Computed values

Within ωB97M-V/C-PCM//B3LYP-D4, the wet-etch step in which H<sub>3</sub>PO<sub>4</sub> in water breaks the Si-N bond of the SiCN cluster model SiF<sub>3</sub>-N(CH<sub>3</sub>)SiH<sub>3</sub> (3 further explicit waters, etchant at 1 mol/L, associative path) (remark: this method missed its lab check) is found to have a G(INT3, adduct) − G(separated reactants) at 25 °C of -33.2 kJ/mol and a relative Gibbs energy of the post-reaction complex (25 °C, separated reactants as zero) of -60.7 kJ/mol.